DFT results

* TiNbS4 (space group Cmmm): DFT-PBEsol density of states at the Fermi level 0.499 states/eV per atom